DFT results

Crystal & Space group & Case & Theory & Remark & Result \\
\hline
Nb-site Zr in amorphous Ni$_{60}$Nb$_{40}$ & - & arithmetic mean over sites & r²SCAN & not checked against measurements; a learned potential made the glass; only 2 sites gave a value; sites were chosen for an easy hop of the host's atom & impurity–vacancy binding energy with a neighboring V_Nb (positive values mean attraction) 0.17 eV; E$_m$ into a neighbouring V_Nb 0.32 eV \\
clean W(110) surface & - & Ti atom (in Cl3Ti; bonded to 3 Cl, and to 4 W of the surface) of the adsorbed product of the step TiCl4 → TiCl3* + Cl*, adsorbed at an areal density of 0.88/nm² & r2SCAN ΔSCF on r2SCAN+rVV10 geometries & its lab check passed, but had no case like this; its calibration, in a metal, may not carry over; the product may have lower forms; less sure for a transition metal in a compound & Ti 2p3/2 binding energy (referenced to the Fermi level, calibrated to one measured line) 454.69 eV \\
reaction Hf(NH2)CpCl3* → Hf(NH2)CpCl2* + Cl* on Hf/N-terminated HfN(100) & - & - & optB88-vdW//rev-vdW-DF2 & this method puts whole depositions too far uphill & reaction energy E$_{rxn}$, non-interacting separate adsorbates -0.60 eV \\
amorphous-phase Ga$_2$O$_3$ & - & Ga atom (bonded to 4 O; 3.41 Å from the defect) at interstitial H (charge -1; as H on metal; nearest metals Ga at 1.6 Å, Ga at 1.9 Å, Ga at 2.9 Å, Ga at 3.0 Å and Ga at 3.4 Å) & r²SCAN & not checked against measurements; a learned potential made the glass; usually not the lowest form at this charge; includes a lasting rearrangement of the glass; without the cell's charged background, about 0.2 eV higher per unit of positive charge; with the core hole its sign may differ & Ga 1s binding energy shift without final-state effects, relative to the Ga average in the defect-free film -0.17 eV; defect-induced initial-state shift in the Ga 1s binding energy of the same atom -0.03 eV \\
cleavage of iodine from surface-bound AlClI$_2$, with AlClI and I both staying adsorbed, on NiAl(100) terminated by aluminum & - & - & r2SCAN+rVV10//rev-vdW-DF2 & the same calculation in rev-vdW-DF2 missed its lab check; no saddle, as the path falls straight to the products; the top lies below the separated reactants or products & activation energy along the proposed path, from the adsorbed reactant -0.06 eV; peak energy of the proposed reaction pathway with respect to the gaseous reactant -3.26 eV \\
reaction Pt(CH3)3(Cp)* + H* → Pt(CH3)2(Cp)* + CH4* on Pt(111) & - & - & harmonic transition-state theory on rev-vdW-DF2 & this method missed its lab check on barriers & log10 k$_{fwd}$ (s⁻¹ per site, unit coverages) at 200 °C -1.3; log10 k$_{fwd}$ (s⁻¹ per site, unit coverages) at 300 °C 1.2; log10 k$_{fwd}$ (s⁻¹ per site, unit coverages) at 400 °C 3.0 \\
InGaZnO$_4$ (amorphous, quench rate = 270 K/ps) & - & Zn atom (bonded to 4 O; 3.61 Å from the defect) at an O vacancy with one H 3.5 Å away (charge -1; as H on metal; the missing O was bonded to 1 In and 3 Zn; the metals nearest to the vacant site are In at 1.6 Å, In at 1.8 Å, Zn at 2.0 Å, Zn at 3.6 Å and In at 3.9 Å) & LAK on r2SCAN geometries & such values missed their lab check; a learned potential made the glass; metals trap two of the electrons, and in HSE06 such forms are almost never as stable as charge +1; includes a lasting rearrangement of the glass & zinc-67 quadrupolar coupling C_Q 42.5 MHz \\
vitreous CaMgSi$_2$O$_6$ & - & reaction Mg-O + HF → Mg-F + H-O of one molecule with one Mg-O bond, at a representative 2.14 Å Mg–O bond, with the attacked Mg coordinated by 4 O, and the leaving O by 1 Si and 3 Mg at 88°, 116° and 133° to that bond & PBE0-D3(BJ) on r2SCAN+rVV10 geometries & the same calculation in r2SCAN+rVV10 missed its lab check on reaction energies; a learned potential made the glass; other bonds change too; the search is unsure in glasses with a metal; the molecule falls apart with no barrier & overall reaction energy from the free gas molecule and guest-free glass to the product (negative if downhill) -0.72 eV \\
P on In's site near the interface of pseudomorphic In0.5Ga0.5As on InP(001) & - & 6.8 Å into the InP from interface 1, at a site bonded to 4 P & HSE06 & one site in one model & total spin magnetization in charge state +2 0.00 μ_B; P–P bond length, the shortest bond of the P atom, in charge state +2 2.252 Å; intrinsic atomic orbital charge, P atom, q = +2 0.47 e \\
hexagonal La2O3 & P-3m1 & Si on La's site next to a vacancy of La, charge -2, C1 but nearly Cs symmetry, local vibrational mode: the 3rd highest of 5 & RPBE at r2SCAN's lattice & its lab check passed, but had no case like this & harmonic frequency 793 cm^-1 \\
vitreous Hf$_2$Si$_2$O$_5$N$_2$ & - & reaction Hf-N + H2 → Hf-H + H-N of one molecule with one Hf-N bond, scission of one typical 2.22 Å bond, first shell of attacked Hf: 3 O + 4 N, of departing N: 4 Hf, Hf–N–Hf angles involving this bond 94°, 112° and 113° & r2SCAN+rVV10 & a learned potential made the glass; other bonds change too; the attacked bond doesn't fully break; includes a lasting rearrangement of the glass & ZPE correction to the barrier measured from the separated reactants (free gas and empty glass) 0.18 eV; zero-point energy correction to the reaction energy (relative to the free gas and the empty glass) 0.20 eV \\
the aqueous oxidation of the Ge-H bond of GeH2(SiH3)-H (a cluster model of SiGe) by H2O2 with HF & - & 3 further explicit waters, etchant at 1 mol/L, its parts already together, one-step oxidation & ωB97M-V/SMD//B3LYP-D4 & this method missed its lab check; B3LYP-D4 and ωB97M-V disagree, so the saddle may be misplaced; probably too high, as this functional overestimates saddles with a long O-O bond; ωB97M-V's barriers for Ge and SiGe are far above those from measured etch rates & Gibbs free energy barrier at 25 °C (largest rise from the reactants or any preceding minimum) 152.7 kJ mol⁻¹; log10 of the Eyring rate constant per bond (s⁻¹) at 25 °C and 1 M preassociated etchant -14.0 \\
Hf replacing In near the interface of an amorphous HfO$_2$ layer on amorphous In$_3$GaZn$_2$O$_8$ & - & 6.6 Å into the amorphous In3GaZn2O8 from interface 1, at a site bonded to 6 O, Fermi level at the VBM of amorphous In3GaZn2O8, against hcp Hf and tetragonal In & r²SCAN & one site in one model; not checked against measurements & defect formation energy E$_f$ for q = +1 -7.18 eV \\
initially bare Ru(10-10), after adsorbing 13.1 H per nm² & - & reaction H(g) → H(surface), 0.92 nm² cell & r2SCAN+rVV10 & this method missed its lab check; r2SCAN+rVV10's magnetism here may be an artefact & avg. reaction energy, zero to current coverage -2.95 eV \\
corundum (aluminum(III) oxide) & - & Hf$_{Al}$–v$_{Al}$ center, charge +1, spin 3/2, about C1 symmetry, nucleus: O with 4 Al at 1.85 to 2.09 Å, 2.31 Å from the atom with the most spin & r2SCAN on HSE06 geometries & the ground state is unsure & C$_Q$(¹⁷O) 3.37 MHz; spin density integrated over the atom's Voronoi cell 0.144 electrons \\
cristobalite-like germanium(IV) selenide & No. 122 & Pt$_{Ge}$ & r2SCAN+rVV10 with HSE06 band edges & a lower state may be missing & zero-phonon energy for electron capture at a centre of charge 0 1.32 eV; Franck–Condon shift for electron capture at charge 0 0.20 eV; mean energy of the phonons coupled to electron capture by a center of charge 0 23 meV; lower bound on the HR factor for electron capture at charge 0 8.7; classical ΔE$_b$ for nonradiative electron capture at charge 0 1.60 eV; FWHM at 300 K of the luminescence from electron capture by a centre of charge 0 0.25 eV \\
clean monoclinic ZrO$_2$($\bar{1}$11) substrate after Cr(CO)$_6$ adsorption & - & coverage 0.75 × 10¹⁴ cm⁻², molecular state & r2SCAN+rVV10 & not checked against measurements & adsorbate binding energy E$_b$ (more negative = stronger binding) -1.48 eV \\
F incorporated interstitially just under the mixed Ni–Si termination of NiSi(010) & - & lattice parameters ordered b < a < c, 1.7 atoms nm⁻² F, minimum-energy site 2.15–4.3 Å into the slab & BEEF-vdW on rescaled rev-vdW-DF2 geometries & the same calculation in rev-vdW-DF2 missed its lab check on pure metals & solution energy E$_{sol}$ of F relative to HF(g) − ½ H$_2$(g) (E$_{sol}$ < 0 exothermic) 2.89 eV; energy relative to the adsorbed state F* 4.46 eV \\
α-cristobalite SiO2(101) with 4.9 single silanols per nm² & - & band of the bend of OH bonded to Si (the lower in wavenumber of 2 such; one mode per cell) at the reacting site after the step O-SiMe3* + SiH(NMe2)3 → O-SiH(NMe2)2* + SiMe3(NMe2) (earlier: SiMe3(NMe2) binds at O-H and loses NMe2 as HNMe2), 1.6 nm² cell & GGA-PBEsol & not checked against measurements; the product may have lower forms & surface-normal component of the infrared intensity per cell 2.8 km/mol \\
KTaO$_3$ (perovskite, 8 f.u. cell, 1 Nb in place of Ta) & - & fully relaxed, R3m, pseudocubic setting, a ≤ b ≤ c & GGA-PBEsol & not checked against measurements & unit cell parameter a 3.988 Å; b-axis length 3.988 Å; c-axis lattice constant 3.988 Å; volume per f.u. 63.42 Å^3; mean interoctahedral B–X–B bond angle 178.2 degrees \\
reaction Al(CH2CHCH2)(N(CH3)2)2* → Al(N(CH3)2)2* + CH2CHCH2* on Al-terminated Ni2Al3(10-11) & - & - & r2SCAN+rVV10//rev-vdW-DF2 & the same calculation in rev-vdW-DF2 missed its lab check; the barrier may be too low, as DFT didn't follow the whole path; the barrier may be far too high, as the path may not begin at the reactant's lowest pose & transition-state energy relative to the adsorbed reactant 0.69 eV; E$_{TS}$ relative to the gas-phase reactant -3.02 eV \\
SiH3CH3 adsorbed on Si-terminated MnP-type RhSi(011) (axes b < a < c) precovered with 12.6 Si per nm² & - & 1.58 nm² cell & rev-vdW-DF2 & this method missed its lab check on clean surfaces; the search may have missed a lower arrangement of the layer; it binds differently on the clean surface & change in adsorbate binding energy from the clean surface (positive = weakened, negative = strengthened) 0.15 eV \\
splitting of CH$_3$CO* into co-products CH$_3$* and CO* on the (100) face of iridium & - & - & RPBE//rev-vdW-DF2 & not checked against measurements & reaction energy E$_{rxn}$, non-interacting separate adsorbates -0.64 eV \\
the aqueous cleavage of the Si-C bond of SiF3-CH2CH2SiH3 (a cluster model of SiC or SiCO) by F⁻ & - & 3 further explicit waters, etchant at 1 mol/L, an alternative to the lowest path found, associative path & ωB97M-V/C-PCM//B3LYP-D4 & this method missed its lab check & Gibbs free energy barrier at 25 °C (largest rise from the reactants or any preceding minimum) 139.6 kJ mol⁻¹ \\